{"compound": "cubic zirconium aluminum oxide Zr6Al2O", "space_group": "No. 225", "system": "partner: Mg(0001)", "method": "r2SCAN+rVV10", "r2SCAN+rVV10 work of adhesion Wad with Mg(0001) [J/m²]": 2.50, "ratio of work of adhesion to work of cohesion for the interface with Mg(0001) (DFT, r2SCAN+rVV10)": 1.77}
{"compound": "cubic scandium indium nitride Sc6In2N", "space_group": "No. 225", "system": "partner: Mg(0001)", "method": "r2SCAN+rVV10", "r2SCAN+rVV10 work of adhesion Wad with Mg(0001) [J/m²]": 1.90, "ratio of work of adhesion to work of cohesion for the interface with Mg(0001) (DFT, r2SCAN+rVV10)": 1.34, "Mg(0001) interface energy σ_int from r2SCAN+rVV10 [J/m²]": 0.14}
{"compound": "cubic scandium magnesium nitride Sc3MgN", "space_group": "No. 221", "system": "partner: Mg(0001)", "method": "r2SCAN+rVV10", "r2SCAN+rVV10 work of adhesion Wad with Mg(0001) [J/m²]": 2.26, "ratio of work of adhesion to work of cohesion for the interface with Mg(0001) (DFT, r2SCAN+rVV10)": 1.60}
{"compound": "D022 NbAl3", "system": "partner: Mg(0001)", "method": "r2SCAN+rVV10", "r2SCAN+rVV10 work of adhesion Wad with Mg(0001) [J/m²]": 2.23, "ratio of work of adhesion to work of cohesion for the interface with Mg(0001) (DFT, r2SCAN+rVV10)": 1.57}
{"compound": "hexagonal scandium indium oxide Sc2InO", "space_group": "No. 194", "system": "partner: Mg(0001), face: (0 0 1)", "method": "r2SCAN+rVV10", "r2SCAN+rVV10 work of adhesion Wad with Mg(0001) [J/m²]": 2.63}